{"compound": "NbS2", "space_group": "Cm", "method": "PBE+D3(BJ)", "remark": "doubtful", "mean density of states in a window of roughly ±0.4 eV centred on E_F [states/eV per atom]": 0.683}